Computed values

a-InGaZnO (In:Ga:Zn = 1:1:2), O atom (bonded to 1 In, 1 Ga and 1 Zn; 3.35 Å from the defect) at an O vacancy holding two H (charge +2; as one H on metal and a hydroxyl; the missing O was bonded to 1 In and 3 Zn; nearest metals Zn at 2.0 Å, Zn at 2.0 Å, In at 2.1 Å, Zn at 2.4 Å and Zn at 3.6 Å) by LAK on r²SCAN geometries (remark: such values missed their lab check; a learned potential made the glass) -> ¹⁷O quadrupolar coupling constant C_Q 5.13 MHz
the aqueous cleavage of the Si-O bond of Si(OH)3-OSiH3 (a cluster model of SiO2) by acetic acid, 3 further explicit waters, etchant at 1 mol/L, associative path by r²SCAN-D4/SMD//B3LYP-D4 (remark: this method missed its lab check) -> Gibbs free energy barrier at 25 °C (largest rise from the reactants or any preceding minimum) 73.5 kJ/mol, log10 of the Eyring rate constant per bond (s⁻¹) at 25 °C and 1 M etchant -0.1
H-transfer step from adsorbed CH2CHCC to the Ru(10-15) surface, CH2CHCC* → CHCHCC* + H* by RPBE//rev-vdW-DF2 -> reaction barrier measured from the adsorbed reactant 0.81 eV
rutile TiO2, (100) film at +1% biaxial strain, space group Pnnm, the ideal rutile cell's axes, single domain at 0 K and fixed strain by DFT (LDA) (remark: the same calculation in r2SCAN+rVV10 missed its lab check; functionals disagree on whether it's polar; undoped rutile TiO2 comes out much too soft) -> mean static relative permittivity 413, static relative permittivity along the film normal 220, static relative permittivity along the a axis 220, static κ along the b axis 325, total (ionic + electronic) dielectric constant in the c direction 690
free-standing monolayer h-BN with a Stone-Wales defect and one adsorbed Cu atom, at the lowest-energy site by r²SCAN+rVV10 (remark: the atom heals the defect) -> out-of-plane position relative to the sheet center plane 2.12 Å, Bader charge of Cu 0.01 e, Hirshfeld spin moment of Cu 0.82 Bohr magnetons, net magnetic moment (spin) 1 Bohr magnetons, nearest-neighbor Cu–N distance 2.09 Å
aluminum- and yttrium-doped Pca2_1 Hf0.5Zr0.5O2 with the two dopants on 3.12% and 3.12% of the cation sites respectively and 1.56% of the O sites vacant for charge compensation, stress-free, Hf15Zr15AlYO63 SQS supercell, one configuration by DFT (LDA) (remark: not checked against measurements) -> bulk modulus (Voigt–Reuss–Hill average) 219 GPa, G_VRH 104 GPa
gaseous [InCl2(OAc)]2 by PBE0-D3(BJ) -> molecular dipole moment 1.88 D, E(HOMO) -9.01 eV, calculated energy difference between the LUMO and the HOMO 6.87 eV, zero-point vibrational correction 285.0 kJ/mol, standard-state entropy at 298 K 643 J/(mol K), calculated harmonic wavenumber of the strongest IR absorption band 1602 cm-1
zinc-blende SiGe in F-43m, interstitial H next to interstitial O, an ordered alloy, charge 0, spin 1/2, about Cs symmetry, nucleus: Ge with 4 Si at 2.40 Å, 3.85 Å from the atom with the most spin by DFT-HSE06 (remark: this charge is never the stable one) -> net unpaired spin inside the atomic Voronoi polyhedron 0.048 electrons, s contribution to the site's PAW-sphere spin magnetisation 0.006 electrons, PAW-sphere p spin population of the atom 0.021 electrons, d-orbital spin population in the atom's PAW sphere 0.002 electrons